{"compound": "NbPt9Ga2", "space_group": "P4/mmm", "system": "cadmium atom occupying a gallium lattice site, 1/4 substitution", "method": "HSE", "density of electronic states g(E) within roughly 0.4 eV on either side of the Fermi level [states/eV per atom]": 0.380}